{"formula": "MgZn3Te4", "sg": "Pmm2", "case": "Sb substituting for Zn (site 2 of 2), 1 in 12", "xc": "r2SCAN+rVV10", "remark": "doubtful: it includes the strain energy of another functional's geometry", "substitutional energy [eV]": 2.92}
{"formula": "AlInO3", "sg": "R3c", "xc": "r2SCAN meta-GGA", "calculated bandgap [eV]": 3.10}